Calculated properties

crystal & system & method & remark & result \\
\hline
gaseous MoCl4(OH) & name: tetrachloro(hydroxo)molybdenum & CCSD(T)//ωB97X-D3(BJ) & not checked against measurements; a large triples correction & VIE 9.13 eV \\
bare silicon (111) in the adatom and rest-atom (2×2) reconstruction & C atom (in C2H4O2; bonded to 2 O and C, and to Si of the surface) of reacted acetic acid (inserted into a surface Si-Si bond), areal coverage of 0.65 per square nanometer & r2SCAN ΔSCF on r2SCAN+rVV10 geometries & the real surface's full reconstruction is left out; other products may be lower & C 1s core ionization energy (relative to the vacuum level of the surface with no adsorbate, calibrated using one experimental peak) 291.70 eV \\
(0001) surface of β-Si$_{3}$N$_{4}$ terminated by OH (6.0 nm⁻²) and NH (6.0 nm⁻²) & etch step (*N)SiF3 + HF(g) + HF(g) → *NH + HF(g) + SiF4(g) (HF breaking the last Si-N back bond, with a second HF as the proton's relay; once the site has reacted with 2 HF), 1.50 nm² supercell & r2SCAN+rVV10 & the adsorbed state has already changed a bond; the surface is metastable, as it has a lower form & ΔZPE‡ (relative to the adsorbed state) -0.08 eV; change in zero-point energy on co-adsorption of the two molecules before they react 0.16 eV \\
Si$_{2}$Cl$_{6}$ adsorbate on the (110) face of fluorinated rutile SnO$_{2}$, 4.7 terminal F/nm² and 4.7 bridging F/nm² & coverage 0.78 per nm², reacted: split into SiCl4 (unbound) and SiF2Cl2 (with F2 from the surface, unbound), 1 Si-Si and 1 Si-Cl bonds opened and 1 Si-Cl bond formed & rev-vdW-DF2//r2SCAN+rVV10 & not checked against measurements; electrons probably enter the slab's conduction band, so it's sensitive to the cell and method; depends on the slab's thickness; other products may be lower & reactive adsorption energy relative to the gas-phase molecule (negative = exothermic) -2.94 eV \\
bare (100) surface of TiN & ordered monolayer of the phosphonic acid C11H26NO3P (R-PO(OH)2 → RPO3H* + ½ H2, R = 11-aminoundecyl), Γ = 4.48 molecules nm⁻², 2/cell & rev-vdW-DF2 & this kind of calculation missed its lab check; such changes were mostly too negative & coating-induced work function change 0.27 eV \\
amorphous oxide with a metal composition of In:Ga:Zn = 2:1:2 & In atom (neighbours O at 2.09, 2.18, 2.20, 2.22 and 2.33 Å; H at 1.81 Å; nearest metal Zn at 2.89 Å; 1.81 Å from the defect) at an O vacancy holding one H (charge +1; as H on metal; the missing O was bonded to 2 In and 1 Ga; nearest metals In at 2.0 Å, Ga at 2.0 Å, In at 2.1 Å, Ga at 3.2 Å and Zn at 3.6 Å) & LAK on r2SCAN geometries & such values missed their lab check, which had only other elements; a learned potential made the glass; includes a lasting rearrangement of the glass & C_Q(¹¹⁵In) 241 MHz; η (EFG) 0.35 \\
interstitial Cu near the interface of SiO2 on Si3N4 & 0.5 Å into the amorphous SiO2 from interface 2, bonded to 2 N + 2 O at charge +2, bonded to 1 N + 1 O + 2 Si at charge -1 & HSE & one site in one model; a metastable level; its depth differs with its charge; this method missed its lab check; includes rebonding & vertical transition level relative to the a-Si$_{3}$N$_{4}$ valence band maximum, q = 0 → +1 0.76 eV; E$_{relax}$ after vertical transition (0 → +1) 2.61 eV; ΔQ (+1/0) 36.0 amu^½ Å \\
PF$_{3}$-precovered Ir(111) (1.9 PF$_{3}$ per nm²) with adsorbed IrH(PF$_{3}$)$_{4}$ & 1.61 nm² surface supercell & rev-vdW-DF2 & an adsorbed state may be short-lived; only a state on top of the layer, and a chemisorbed one may have been missed & q$_{Bader}$(ads) -0.10 e; adsorbate-induced work function change -0.15 eV; maximum harmonic vibrational wavenumber of the adsorbate 1973 cm-1 \\